{"compound": "TiN(111) with a full monolayer of O at the next-layer N lattice sites and 1/3 ML H bonded to O", "system": "reaction Mo(C6H6)2 → Mo(C6H6)* + C6H6, 0.93 nm² cell", "method": "rev-vdW-DF2//r²SCAN+rVV10", "remark": "not checked against measurements; a structure isn't fully relaxed", "final-state energy with products adsorbed, relative to reactants at infinite separation [eV]": -0.26, "net reaction energy with reactants and products at infinite separation [eV]": 0.16, "energy of desorption of the volatile product [eV]": 0.42}
{"compound": "surface-hydroxylated (-111)-oriented monoclinic HfO2 carrying 2.3 terminally bound and 2.3 bridged OH per nm²", "system": "reaction O-[C3H9Si]* + Hf(NMe2)4 → O-Hf(NMe2)3* + [C3H9Si]NMe2 (Hf(NMe2)4 = tetrakis(dimethylamido)hafnium) at a full inhibitor layer of (dimethylamino)trimethylsilane (bound by SiMe3(NMe2) + H* → SiC3H9* + C2H7N; 3.1 per nm²), less one molecule per cell,, 1.31 nm² cell", "method": "r²SCAN+rVV10", "remark": "not checked against measurements; the reference layer relaxed to a lower form", "final-state energy with products adsorbed, relative to reactants at infinite separation [eV]": -0.27, "net reaction energy with reactants and products at infinite separation [eV]": -1.88}